Simulation summary

formula, symmetry, functional, calculated band gap [eV]
Bi1 Br1 Cl2, "Immm, No. 71", r2SCAN+D4, 1.97
Be1 Se3 Zn2, "Imm2, No. 44", HSE06, 3.03